HSE06 on r²SCAN geometries predicts that an H atom (neighbours Zn at 1.77 Å (which has 4 O), Zn at 1.83 Å (3 O); nearest O at 2.49 and 2.50 Å) with the most spin in its sphere at interstitial H (charge 0; as H on metal; nearest metals Zn at 1.8 Å, Zn at 1.8 Å, Zn at 2.6 Å, Zn at 2.7 Å and Zn at 3.1 Å) in amorphous gallium-zinc oxide (1:5 Ga:Zn) (remark: a learned potential made the glass; the structure isn't a minimum in HSE06; this form is never the stable one in HSE06) has a s-projected atomic spin population (PAW sphere) of 0.209 electrons.
DFT-r2SCAN gives Zn_La in hexagonal lanthanum(III) oxide (P-3m1, trigonal) (net spin 0 μB at charge -1 and 1 μB at charge -2) (remark: one charge is never the lowest (negative U)) a configuration-coordinate difference ΔQ between the q = -1 and q = -2 equilibrium geometries of 6.35 amu^½ Å and a largest atomic displacement between the -1 and -2 charge states of 0.68 Å.
HSE06 on r²SCAN geometries gives a Ga atom (bonded to 4 O at 1.81 to 1.88 Å) in amorphous indium-gallium oxide (3:1 In:Ga) (defect-free, quenched sample 3) (remark: such values missed their lab check; a learned potential made the glass) a ⁷¹Ga quadrupole coupling constant (C_Q) of 20.7 MHz.
PBEsol ΔSCF on r²SCAN+rVV10 geometries predicts that a surface Al atom (bonded to 3 O, and to Cl of the adsorbate; 0.2 Å above the adsorbate-free surface's top heavy atom; one of 2 alike) beside intact adsorbed SiH2Cl2 on clean (0001) face of Al2O3 in the alpha phase (coverage 0.73 per nm²) (remark: its lab check passed, but had no case like this; its calibration, in a metal, may not carry over; at best metastable, as a reacted form is lower) has an Al 2p3/2 BE (vs. E_vac of the adsorbate-free surface, one-point calibration to experiment) of 78.77 eV.
DFT-r2SCAN predicts that a Ga atom (bonded to 5 O; 2.69 Å from the defect) at interstitial H (charge -1; as H on metal; nearest metals In at 1.9 Å, In at 1.9 Å, Ga at 2.7 Å, Ga at 2.8 Å and Ga at 3.3 Å) in amorphous In-Ga oxide (In:Ga = 1:2) (remark: such values missed their lab check; a learned potential made the glass; usually not the lowest form at this charge; the sign means little, as η is near 1) has a ⁷¹Ga quadrupole coupling constant (C_Q) of -16.3 MHz and an asymmetry parameter η of the electric field gradient tensor of 0.91.
LAK on r²SCAN geometries predicts that a Zn atom (bonded to 4 O; 3.97 Å from the defect) at an O vacancy (charge 0; the missing O was bonded to 2 Ga and 1 Zn; nearest metals Ga at 1.5 Å, Ga at 1.6 Å, Zn at 1.9 Å, Zn at 3.1 Å and Ga at 3.7 Å) in amorphous InGaZnO4 of low density (5.24 g/cm³) (remark: such values missed their lab check; a learned potential made the glass) has a nuclear quadrupole coupling constant C_Q of ⁶⁷Zn of 16.0 MHz.
harmonic transition-state theory on optB88-vdW//rev-vdW-DF2 gives splitting of BHOC(CH3)(CHC(CH3)(O))* on Ir(211) into co-product adsorbates acetylacetonate (acac*) and BH* (acac: acetylacetonate) (remark: the same calculation in rev-vdW-DF2 missed its lab check on barriers) a log10 of the forward rate constant in s⁻¹ at 200 °C of 3.4, a log10 of the forward rate constant in s⁻¹ at 300 °C of 5.0, a log10 of the forward rate constant in s⁻¹ at 400 °C of 6.2 and a log10 of the reverse rate constant in s⁻¹ at 300 °C, per site at unit coverages of 2.3.
dielectric-dependent range-separated hybrid r²SCAN gives Au_W defect in a free-standing 2H-WSe2 monolayer (remark: a charge is only barely stable) a lowest-energy charge state for a mid-gap Fermi level of 0.00 e, an upper end of the range of stable charges of 1 e and a q_min (stable charge states) of -2 e.
DD-r²SCAN + one-dimensional multiphonon theory with HSE06 coupling gives the (Te_Si + V_Si) complex in diamond cubic silicon (net spin 1 μB at charge +1 and 2 μB at charge 0) (remark: the spin is unsure; the carrier changes its orbital on the way; from an extrapolated curve; other routes probably dominate; such values missed their lab check badly, and real capture can be far faster) an electron capture cross section by direct multiphonon emission at 300 K for the defect in charge state +1 of 4.3e-19 cm².
r²SCAN+rVV10 on rescaled rev-vdW-DF2 geometries predicts that substitutional Zn at the Mo site 1.7 Å below the Si-terminated (10-11) surface of hexagonal MoSi2 (Zn relaxes off the site) (remark: the same calculation in rev-vdW-DF2 missed its lab check on pure metals) has a Zn_Mo defect formation energy with chemical potentials from solid Zn and solid Mo of 2.11 eV and a segregation energy relative to the equivalent site 4.6 Å below the surface (negative if this site is favored) of -1.48 eV.
r²SCAN on r²SCAN+rVV10 geometries predicts that a surface Ru atom (bonded to 9 Ru, and to 2 C of the adsorbate; 0.1 Å above the adsorbate-free surface's top heavy atom) beside intact adsorbed RuCpEt(CO)2 on clean Ru(0001) (coverage 0.99 per nm²) (remark: at best metastable, as a reacted form is lower) has a Bader atomic charge q(Ru) in the electronic ground state of 0.12 e and a Bader charge on core-ionised Ru, counting the hole's positive charge of -0.16 e.
r²SCAN+rVV10 predicts that the reaction O-H* + InEt3 → O-InEt2* + C2H6 (first ligand exchange) on hydroxylated rutile SnO2(110), with 4.7 terminal OH and 4.7 bridging OH per nm² (1.29 nm² cell) (remark: other bonds change too; sensitive to the slab's thickness) has a ZPE(TS) − ZPE(adsorbed state) of -0.12 eV, a ZPE contribution to the saddle-point energy relative to the separated reactants of -0.11 eV, a zero-point energy correction to the adsorption energy before reaction of 0.01 eV and a zero-point vibrational energy (ZPVE) correction to the reaction energy between separated reactants and separated products of 0.04 eV.
RPBE on r²SCAN+rVV10 geometries gives isolated Nb atom on a suspended pristine GaS monolayer (remark: the same calculation in r2SCAN+rVV10 missed its lab check; the top is a crossing of two electronic states; the highest hop lies on one face, not in the crossing) an ETS (through-sheet penetration, free atom = 0) of -0.92 eV.
r²SCAN-D4//PBE0-D3(BJ) gives the gas-phase reaction AlFI2 → AlF + I2 (remark: not checked against measurements) a ΔH_298K of reaction of 350.5 kJ/mol.
LAK on r²SCAN geometries gives a metal with a share of the trapped electrons at an O vacancy (charge 0) in amorphous Ga2O3 (a-Ga2O3) (remark: such values missed their lab check; a learned potential made the glass; some sites include a lasting rearrangement of the glass) an average magnitude of C_Q(⁷¹Ga) over 33 such Ga sites of 23.9 MHz, an absolute ⁷¹Ga C_Q (lowest of 33 sites where that metal is Ga) of 13.0 MHz, a maximum magnitude of C_Q(⁷¹Ga) over 33 such Ga sites of 34.8 MHz, a ⁷¹Ga NMR C_Q magnitude spread (1σ, 33 sites where that atom is Ga) of 6.1 MHz, a size of the quadrupole coupling C_Q of ⁷¹Ga (mean over the 22 sites where it's bonded to 3 O) of 25.5 MHz and a size of the quadrupole coupling C_Q of ⁷¹Ga (mean over the 10 sites where it's bonded to 4 O) of 21.3 MHz.
DFT-r2SCAN predicts that B on Si's site at the stacking fault on (001) in TiSi2 (Fddd) (with a shift of 1/4[110], axes b < a < c) (remark: not checked against measurements) has an E_seg at the site nearest the fault plane, negative for binding of 0.105 eV and a segregation energy at the lowest-energy site near the fault (negative = bound) of 0.030 eV.
ωB97X-D3(BJ) predicts that the CoCl2···HI precursor complex on the gas-phase protolysis pathway to CoClI + HCl (quartet) has a distance between the H and Cl atoms that become bonded in the reaction of 3.33 Å and a Mayer bond order of the new H–Cl bond made by the reaction of 0.00.
PBEsol + Boltzmann transport with a constant relaxation time gives La4Rh3 (I-43d) (r2SCAN structure) (remark: the same calculation in r2SCAN missed its lab check on Hall coefficients for a constant mean free path) an ordinary low-field Hall coefficient RH at 295 K (negative for electrons) of -1.26 ×10⁻¹⁰ m³/C.
r²SCAN+rVV10 gives one W atom on free-standing monolayer 1H-MoSe2 with one Se vacancy in the upper face (remark: not checked against measurements; assumes that the spin changes freely) a ΔE‡ for downward passage through the sheet, relative to the landing site on the upper face of 3.81 eV and a ΔE‡ for upward passage through the sheet, relative to the landing site on the lower face of 2.48 eV.
TASK on r²SCAN geometries gives InGaZnO4 (R3m) with Mg on 25% of the Zn sites (3.1×10²¹ cm⁻³) (crystal with Ga and Zn in separate layers, periodic array of neutral dopants, at the undoped r2SCAN lattice, no spin-orbit coupling) (remark: not checked against measurements) a v_doped/v_undoped (conduction band velocity, supercell folding corrected, at the filling level for one electron per dopant) of 1, a spectral weight of the unfolded conduction band at the level corresponding to one electron per dopant of 98 %, a projection of the conduction band onto Mg atoms at the Fermi energy for one electron per dopant atom of 0.3 % and a projected weight of the undoped conduction band on the atom to be replaced, at the level one electron per dopant would reach of 1.9 %.
harmonic transition-state theory on RPBE//rev-vdW-DF2 predicts that the elementary step Al(N(CH3)2)3Cl* → Al(N(CH3)2)2Cl* + N(CH3)2* over the Al-terminated (110) surface of Al3Ti has a log10 of the forward rate constant in s⁻¹ at 200 °C of 9.0, a log10 of the forward rate constant in s⁻¹ at 300 °C of 9.8, a log10 of the forward rate constant in s⁻¹ at 400 °C of 10.3 and a log10 of the reverse rate constant in s⁻¹ at 300 °C, per site at unit coverages of -0.8.
DFT-r2SCAN gives the interstitial-substitutional B-P pair (P on the Cu site) in copper (Fm-3m, cubic) (108-site supercell, 4.03 Å apart, sharing 1 host neighbour, B beside 6 Cu) a P off-site displacement of 0.08 Å.
PBEsol ΔSCF on r²SCAN+rVV10 geometries predicts that a C atom (bonded to 3 H and C; one of 2 alike) of intact adsorbed Hf(MeCp)2Me(OMe) on hydroxylated monoclinic HfO2(-111) surface (2.3 terminal OH/nm², 2.3 bridging OH/nm²) (coverage 0.76 per nm²) (remark: its lab check passed, but had no case like this) has a C 1s BE (vs. E_vac of the adsorbate-free surface, one-point calibration to experiment) of 289.73 eV.
harmonic transition-state theory on rev-vdW-DF2 predicts that dissociation of adsorbed WBr4 into WBr3* and Br* on Si-terminated t-WSi2(112) (tetragonal) (remark: this method missed its lab check on barriers; the surface itself rearranges; the saddle has no imaginary mode on a rigid slab; the saddle is mainly another motion than the bond's breaking; further bonds break past the saddle) has a log10 of the forward rate constant in s⁻¹ at 200 °C of 12.0, a log10 of the forward rate constant in s⁻¹ at 300 °C of 12.0 and a log10 of the forward rate constant in s⁻¹ at 400 °C of 12.1.
transition-state theory on r²SCAN+rVV10 (no better than guessing on published processes) predicts that the initial uptake of MoOCl4 after the inhibitor bis(dimethylamino)dimethylsilane (100 Pa; a layer with a one-molecule gap in each cell wherever it stays) on clean Mo(110) surface versus an a-SiO2 surface with 4.1 OH groups per nm² (precursor at 10 Pa) (remark: this method missed its lab check on sticking probabilities; first steps on ideal surfaces, not a film's selectivity; one patch of a glass that a learned potential made; the slab has a lower form; this approach missed its lab check on selectivity; uptake on Mo(110) is rough) has a log10 of the uptake rate ratio of Mo(110) to SiO2 at 250 °C of 5.2.
ωB97M(2) with measured sublimation enthalpies predicts that the reaction RhF6(g) + (CH3)3CNH2(g) → Rh(s) + CH3CCH(g) + HCN(g) + 6 HF(g) (remark: the same calculation in ωB97M-V missed its lab check) has a heat of reaction at 298 K (ΔH) of -5.03 eV.
RPBE gives Sn substituting for Ni at the Σ5 (310)[001] symmetric tilt grain boundary in CsCl-type NiAl (one solute atom per 0.78 nm²) (remark: not checked against measurements) an E_seg,min (from a substitutional site in bulk NiAl, negative if bound) of -1.67 eV.
HSE06 ΔSCF on r²SCAN+rVV10 geometries predicts that a C atom (in a molecule with no bond to the surface; bonded to 3 H and C) of intact adsorbed acetic acid on trimethylsilylated α-cristobalite SiO2(101) (2.4 OSiMe3/nm², 2.4 OH/nm²) (coverage 0.61 per nm²) (remark: its lab check passed, but had no case like this; one of several forms of this termination; at best metastable, as a reacted form is lower) has a C 1s BE (vs. E_vac of the adsorbate-free surface, one-point calibration to experiment) of 290.63 eV.
rev-vdW-DF2//r²SCAN+rVV10 gives ZnEt2 adsorbed on hydroxylated bixbyite Y2O3(111), with 3.1 bridging OH per nm² (coverage 0.52 per nm², intact) (remark: not checked against measurements) a ΔE_ads (negative means binding) of -1.04 eV.
RPBE + defect scattering theory predicts that Si_Al in niobium trialuminide (I4/mmm, tetragonal) (the 4d Al site, D022 structure) (remark: not checked against measurements; only the initial slope, as a whole at.% may add far less; may not be converged with the cell's size) has an average residual resistivity per at.% over crystal directions, dilute limit of 11.4 μΩ cm per at.%.
r²SCAN+rVV10 predicts that the reaction Si-O + H2O → Si-OH + H-O of one molecule with one Si-O bond in OSG (SiCOH) with two methyl groups per three Si atoms (modeled as Si27C18O45H54) (at one 1.61 Å bond picked as typical, with the attacked Si bonded to 4 O, and the leaving O to 2 Si at an angle of 145° to the bond, in the product) (remark: the glass is a bond-switching model) has a leaving-group distance d(Si–O_lg) at the attacked Si of 3.33 Å, a distance between the attacked Si and the O of the molecule of 1.61 Å, a r(O_mol···H_transferred) of 2.82 Å and an O···H distance (leaving atom to transferred atom) of 0.97 Å.
DFT-HSE06 gives vacant O site in amorphous In–Ga–Zn oxide (In:Ga:Zn = 1:2:1) (171-atom sample no. 3, Fermi level at the conduction band minimum, against ½O2) (remark: a learned potential made the glass; not checked against measurements; corrected for the glass's own relaxation) a formation energy E^f[X^q] of the lowest-energy site, q = +2 of 2.52 eV.